Computed values

Crystal, Space group, System, expt., Theory, Remark, Result
NbW₄TiC₆, "P-6m2, hexagonal", -, -, PBEsol, -, density of electronic states g(E) within roughly 0.4 eV on either side of the Fermi level 0.425 states/eV per atom; spin polarization around the Fermi energy 8.13 %; G_VRH 199.4 GPa; VRH Young's modulus 502.4 GPa; elastic stiffness coefficient c11 614.3 GPa; elastic stiffness coefficient c12 215.7 GPa
Sr₂Mg₂Pt₂Si₃Ge, "C2, monoclinic", -, -, rev-vdW-DF2, doubtful: it includes the strain energy of another functional's geometry, formation energy per atom -0.66 eV atom⁻¹
Mg₂SiGeBi₄, "I-4, tetragonal", constrained to the Mg₂SiGeSb₄ lattice, -, PET-OMat-S (machine-learned potential), -, wavenumber of the lowest-lying optical phonon at the Brillouin zone centre (negative if imaginary) -26.33 cm^-1
Al₄AsS₃, "I4/mmm, tetragonal", -, -, HSEsol, -, density of electronic states g(E) within roughly 0.2 eV on either side of the Fermi level 0.294 states/eV per atom
Hg₃ZnSeTe₃, "Cm, monoclinic", -, -, MACE-MPA-0 (machine-learned potential), -, G_VRH 14.91 GPa; VRH Young's modulus 39.47 GPa; Poisson's ratio (Voigt–Reuss–Hill average) 0.324; longitudinal sound velocity vl (polycrystalline) 2.865 km s⁻¹; aggregate shear-wave velocity VS 1.462 km s⁻¹; elastic Debye temperature θD 151.1 K
Zr₂FeRh, "P4/mmm, tetragonal", -, -, PBEsol, -, incompressibility 170 GPa
HfNb2Ru3, P4/mmm, -, -, HSE06, -, calculated E_gap 0.00 eV
SrLu₂S₂H₄, "I4/mmm, tetragonal", uniaxial strain ε = +0.5% along [100], -, r2SCAN0, -, calculated E_gap 2.10 eV
PtCu₂Al₂, "Cm, monoclinic", -, -, mBEEF, -, volume per atom 13.1 Å³ per atom
MgMnNi4Au2N2, I4/mmm, -3% biaxial strain in the (100) plane, -, r2SCAN+rVV10, not the ground state, magnetic moment 0.38 μ_B/atom
Cd₄GeS₅, "I4/mmm, tetragonal", -, -, PET-MAD-S 1.6 (machine-learned potential), -, volume per atom 20.1 Å³ per atom
MgHgSn₂P₄, "I-4, tetragonal", uniaxial strain ε = -0.8% along [001], -, HSE06, -, wavenumber of the lowest-lying optical phonon at the Brillouin zone centre (negative if imaginary) 55.83 cm^-1
YRhBC, P4/nmm, -, -, optB88-vdW, -, formation energy per atom -0.63 eV atom⁻¹
MgZnSe₂, "P-4m2, tetragonal", "SL with (m, n) = (1, 1)", -, RS-DDH, -, calculated E_gap 3.05 eV
half-Heusler VFeSb, -, uniaxial strain ε = +0.5% along [001], -, PBEsol, -, strain energy per atom 0.289 meV/atom; σ_uniaxial (tensile > 0) 1.232 GPa
W₂IrNi, "Pmm2, orthorhombic", uniaxial strain ε = -1.5% along [100], -, PET-OMat-S (machine-learned potential), -, wavenumber of the lowest-lying optical phonon at the Brillouin zone centre (negative if imaginary) 74.27 cm^-1
PtZn3, P-6m2, -, -, optB88-vdW, -, volume per atom 15.2 Å³ per atom
TaAu2, I4/mmm, on the lattice of HfAu2, -, PBEsol, -, "density of electronic states g(E) within roughly 0.2 eV on either side of the Fermi level 0.842 states/eV per atom; avg. Fermi velocity vF 3.559 10⁵ m/s; Drude plasma energy ħω_p averaged over directions 4.308 eV; ħω_p,ab 4.399 eV; Drude plasma frequency for light polarized along c 4.121 eV; ρ0λ averaged over transport directions 10.87 10⁻¹⁶ Ω m²"
CuAl₂AsS₂, "I-4m2, tetragonal", constrained to the CuAl₂AsSe₂ lattice, -, GW (G0W0@r2SCAN), -, calculated minimum vertical band gap 1.385 eV
changchengite (IrBiS), -, -, "density 12.41 g/cm³ (pyrite type, 298 K, ordered, X-ray density), a = 6.143 Å (pyrite type, 298 K, ordered)", HSE06, -, crystallographic density Dx 12.40 g cm⁻³; average nearest-neighbor distance 2.503 Å; cell length a 6.146 Å; average nearest-neighbor distance around S (CN = 4) 2.489 Å
Co₂FePb, "Fm-3m, cubic", -, -, PBEsol, without LO-TO splitting, highest Γ-point phonon frequency 203 cm^-1
Ti₂Mg, "Cmcm, orthorhombic", -, -, PET-MAD-S 1.6 (machine-learned potential), -, volume per atom 18.4 Å³ per atom
Sc₃NiCu₂, "P4/mmm, tetragonal", -, -, r²SCAN, -, crystallographic density Dx 5.386 g cm⁻³; average nearest-neighbor distance 2.766 Å; cell length a 3.197 Å; unit cell dimension c 9.672 Å; mean Cu-site bond distance (CN = 14) 2.974 Å
BeCa₃O₄, "I-42m, tetragonal", -, -, LDA, -, formation energy per atom -2.94 eV atom⁻¹
NiAlSb, "F-43m, cubic", -, -, SCAN, -, formation energy per atom -0.42 eV atom⁻¹
Hg₅S₂Se₃, "Imm2, orthorhombic", -, -, Stillinger-Weber (force field), without LO-TO splitting, highest Γ-point phonon frequency 337 cm^-1
SrTe₂O₆, "R3, rhombohedral", -, -, HSE06+D3, -, highest Gamma-point phonon wavenumber of the calculated cell 740.0 cm^-1
Cu6GaGe, P-6m2, -, -, SevenNet-0 (machine-learned potential), -, elastic stiffness coefficient c44 12.47 GPa; Poisson's ratio (Voigt–Reuss–Hill average) 0.428; longitudinal sound velocity vl (polycrystalline) 3.982 km s⁻¹; aggregate shear-wave velocity VS 1.411 km s⁻¹; elastic Debye temperature θD 204.7 K
CsTiO₆Cl, "P312, trigonal", (0001) plane strained biaxially by -1.2%, -, r2SCAN-L, -, strain energy per atom 3.703 meV/atom; average in-plane stress (σxx + σyy)/2 (tensile > 0) -2.842 GPa
Au₂Al, "Fm-3m, cubic", -, Au2Al (phase not stated): resistivity 13.1 μΩ cm, PBEsol, -, intrinsic resistivity at 300 K 5.8 μΩ-cm
Au₂SbAsS₄, "P1, triclinic", (010) plane strained biaxially by -3%, -, r²SCAN, -, volume per atom 25.5 Å³ per atom
TlNaCdSnS4, I-4, -, -, r²SCAN, -, volume per atom 26.8 Å³ per atom